Task: estimate the HSE06 result for Sb substituting for S (site 4 of 5) in Sn3PtS7Se (space group Cm) (1 in 14) (remark: doubtful: it includes the strain energy of another functional's geometry).
Answer: ΔE_sub 1.7 eV

Q: What does r²SCAN+rVV10 give for a P-on-Zn substitution in zinc molybdate (space group P2/c) (1 in every 4 substituted) (remark: doubtful: it includes the strain energy of another functional's geometry)?
A: The ΔE_sub is 1.7 eV.

Q: What does PET-OMat-S (machine-learned potential) give for a Mn-on-Ti substitution in Co12NbTaTi2 (space group P4/mmm) (1 in every 4 substituted)?
A: The ΔE_sub is 1.4 eV.

Q: What does r²SCAN give for a Se-on-Br substitution in TaCs2BrI5 (space group I4mm) (1 in every 4 substituted)?
A: The ΔE_sub is 0.2 eV.

Q: What does vdW-DF give for a Hf-on-Ir substitution in CoSb2-type iridium pernitride (1 in every 16 substituted) (remark: doubtful: it includes the strain energy of another functional's geometry)?
A: The ΔE_sub is -2.9 eV.

Q: What does BEEF-vdW give for a Ru-on-In substitution in wurtzite indium phosphide (space group P63mc) (1 in every 24 substituted) (remark: doubtful: it includes the strain energy of another functional's geometry)?
A: The ΔE_sub is 1.6 eV.

Task: estimate the r²SCAN result for a Ge-on-Si substitution (next to 1 Mo, 5 Si and 4 W) in MoW2HfSi8 (space group Fmmm) (1 in every 16 substituted).
Answer: ΔE_sub 0.6 eV

Task: estimate the PET-MAD-S 1.6 (machine-learned potential) result for Bi substituting for Se in CdHgSe2 (space group I-42d) (1 in 16).
Answer: ΔE_sub 1.9 eV

Q: What does r²SCAN give for S substituting for Te (site 2 of 2) in RbScTe2 (space group R3m) (1 in 14)?
A: The ΔE_sub is -0.7 eV.

Q: What does SevenNet-l3i5 (machine-learned potential) give for a Sn-on-In substitution (site 2 of 2) in In3La9N2 (space group P-3m1) (1 in every 6 substituted)?
A: The ΔE_sub is -0.6 eV.

Q: What does GGA-PBEsol give for a Tl-on-In substitution (next to 4 P) in In3AgP2Se2 (space group P-4m2) (1 in every 12 substituted)?
A: The ΔE_sub is 0.8 eV.

Task: estimate the r²SCAN+rVV10 result for a Cr-on-Ta substitution (site 1 of 2) in Ta4SrO11 (space group P6322) (1 in every 8 substituted).
Answer: ΔE_sub 5.7 eV

Task: estimate the r²SCAN+D3(BJ) result for a Zn-on-Hg substitution in Hg2CdS3 (space group C2) (1 in every 8 substituted).
Answer: ΔE_sub -0.8 eV

Q: What does HSE06 give for Ge substituting for Cd in MgCdZn2O4 (space group I-4) (1 in 5) (remark: doubtful: it includes the strain energy of another functional's geometry)?
A: The ΔE_sub is 0.9 eV.

Task: estimate the r²SCAN result for an As-on-Al substitution (next to 3 C) in Al6C3N2 (space group R-3m) (1 in every 18 substituted).
Answer: ΔE_sub 4.0 eV

Task: estimate the GGA-PBEsol result for a W-on-Pd substitution in palladium ditelluride (space group P-3m1) (1 in every 9 substituted) (remark: doubtful: a missing or small moment may come from starting with too little spin, or none).
Answer: ΔE_sub 2.5 eV

Q: What does rev-vdW-DF2 give for a F-on-C substitution (site 1 of 2) in WNb4C2N3 (space group P3m1) (1 in every 8 substituted) (remark: doubtful: it includes the strain energy of another functional's geometry)?
A: The ΔE_sub is -1.9 eV.

Task: estimate the GGA-PBEsol result for a Te-on-I substitution (site 2 of 2) in LaEuI4 (space group C2/c) (1 in every 16 substituted).
Answer: ΔE_sub -0.1 eV

Task: estimate the rMS-RPBEl result for Hf substituting for Co in delafossite PdCoO2 (space group R-3m) (1 in 7) (remark: doubtful: it includes the strain energy of another functional's geometry).
Answer: ΔE_sub -4.5 eV

Task: estimate the GGA-PBEsol result for a Pb-on-Ag substitution in 2H-silver aluminate (1 in every 8 substituted).
Answer: ΔE_sub 0.3 eV

Task: estimate the PET-OMat-S (machine-learned potential) result for a Ni-on-Al substitution (site 1 of 3) in Al3B3P4As2 (space group Cm) (1 in every 6 substituted).
Answer: ΔE_sub 0.3 eV

Task: estimate the LDA result for As substituting for Te (site 1 of 2) in Ge6S3SeTe2 (space group P1) (1 in 4).
Answer: ΔE_sub 0.2 eV

Q: What does LDA give for a Si-on-Ge substitution in Ag3Ca4Ge (space group R-3m) (1 in every 4 substituted)?
A: The ΔE_sub is 0.5 eV.

Task: estimate the r²SCAN result for Ca substituting for Pd in delta-Pd2Al3 (space group P-3m1) (1 in 18).
Answer: ΔE_sub 3.9 eV

Q: What does HSE06 give for a Ga-on-Sc substitution (site 2 of 3) in AlSc3Y2N6 (space group C2) (1 in every 9 substituted)?
A: The ΔE_sub is 4.0 eV.

Q: What does r²SCAN+rVV10 give for a Pb-on-Al substitution (13-fold site) in Al3FeMn2 (space group P4/mmm) (1 in every 12 substituted) (remark: doubtful: it includes the strain energy of another functional's geometry)?
A: The ΔE_sub is 2.8 eV.

Q: What does HSE06 give for an Y-on-Nb substitution in CuAu-type IrNb (1 in every 16 substituted) (remark: doubtful)?
A: The ΔE_sub is 0.7 eV.

Task: estimate the SevenNet-l3i5 (machine-learned potential) result for a Mo-on-Ti substitution in L12 Rh3Ti (1 in every 8 substituted).
Answer: ΔE_sub 1.6 eV

Q: What does HSE06 give for a Ga-on-In substitution (site 4 of 4) in BiSnAu3In4 (space group P3m1) (1 in every 16 substituted)?
A: The ΔE_sub is 0.2 eV.

Task: estimate the PET-OMat-S (machine-learned potential) result for a Zr-on-Hf substitution (10-fold site) in Ga2PtHf2 (space group C2/m) (1 in every 12 substituted).
Answer: ΔE_sub -0.2 eV

Q: What does HSE06 give for a Mn-on-Ti substitution in RhTiAs (space group Pnma) (1 in every 8 substituted) (remark: doubtful: it includes the strain energy of another functional's geometry)?
A: The ΔE_sub is 1.7 eV.

Task: estimate the PET-OMAD-S (machine-learned potential) result for Au substituting for Pd in Ti3Pd (space group Pm-3n) (1 in 8).
Answer: ΔE_sub -0.1 eV